alpha-W, (110) slab, sites: 1 by RPA, on RPBE's structures → adsorption energy of H2O in the RPA -0.60 eV, adsorption energy of NH3 in the RPA -1.04 eV, adsorption energy of H2O less that of NH3 in the RPA 0.45 eV
tetragonal GeO$_8$Zr$_3$ (I-42m, No. 121), (001) slab, sites: 1 by the study of adsorption in the RPA (on RPBE's orbitals and r2SCAN's structures) → adsorption energy of H2O in the RPA -1.16 eV